crystal  case  theory  remark  segregation energy relative to the film midplane, with E_seg < 0 meaning segregation is favourable [eV per Ta]
vacuum-separated ZrO₂ (101) slab containing 6 cation planes and constructed from the tetragonal structure (space group P42/nmc)  1 Ta on Zr sites and 1 N on O sites per 45 Å² cell, outermost cation layer, unterminated, Miller indices referred to a 3.6 × 3.6 × 5.2 Å cell  PBEsol on r2SCAN+rVV10 geometries  the same calculation in r2SCAN+rVV10 missed its lab check  -0.275